Computed values

Q: What does HSE06 give for HfTiPd6Zn4 in I4/mmm (remark: doubtful: the cell and its end members may not have kept one structure)?
A: The energy relative to the composition-weighted average of TiPd₃Zn₂ and HfPd₃Zn₂ in their P4/mmm forms is 21.71 meV/atom.